Calculated properties

compound  symmetry  system  functional  remark  result
anatase titanium dioxide  #141  substitutional Ru impurity at the Ti site (Ru(Ti))  r2SCAN with HSE06 band edges  such peaks were too low in GaN  PL band maximum ħω_max for radiative capture of a VBM hole in charge state 0 1.82 eV
wurtzite GaN  P63mc  Bi on Ga's site  r2SCAN with HSE06 band edges  such peaks were too low in GaN  PL band maximum ħω_max for radiative capture of a VBM hole in charge state 0 1.45 eV
triclinic ordered GeSe0.75S0.25  #2  substitutional F impurity at the Se site (F(Se)), ordered alloy, Wyckoff position 2i, coordinated by 3 Ge at an average distance of 2.57 Å  r2SCAN+rVV10 with HSE06 band edges  such peaks were too low in GaN; this method missed its lab check on levels  peak emission energy Eem for electron capture at charge 0 (if radiative) 0.57 eV
3C-silicon carbide  #216  substitutional Mo impurity at the Si site (Mo(Si))  r2SCAN with HSE06 band edges  such peaks were too low in GaN  peak emission energy Eem for electron capture at charge +2 (if radiative) 1.01 eV